Simulation summary

crystal, symmetry, functional, result
Pd3Al, "P63/mmc, hexagonal", HISS, N(E) within ~0.2 eV of EF 0.239 states/eV per atom; C11 222.9 GPa; C12 149.2 GPa; C13 137.9 GPa; C33 277.1 GPa; C44 -10.61 GPa
Cr4RhPt, F-43m, DFT-HSE06, N(E) within ~0.2 eV of EF 0.558 states/eV per atom
MoNi5, P-62m, DFT-r2SCAN, N(E) within ~0.2 eV of EF 1.105 states/eV per atom
TaNbIr, "Fmmm, orthorhombic", HSEsol, N(E) within ~0.2 eV of EF 0.637 states/eV per atom